DFT results

formula  symmetry  theory  volume [Å³/atom]
monoclinic SrAl₆ZrO₁₂  C2, no. 5  GGA-PBE  13